Calculated properties

An O atom (bonded to 1 Ga and 2 Zn; 2.77 Å from the defect) at an O vacancy holding two H (charge 0; as two H on metals; the missing O was bonded to 3 In and 1 Zn; nearest metals Zn at 1.9 Å, In at 2.2 Å, In at 2.2 Å, In at 2.3 Å and Ga at 3.1 Å) in a-InGaZnO4 (cooling rate 3 K/ps) was studied in r2SCAN meta-GGA (remark: such values missed their lab check; a learned potential made the glass), where its quadrupole coupling C_Q of ¹⁷O equals 4.78 MHz and its field-gradient asymmetry η equals 0.59.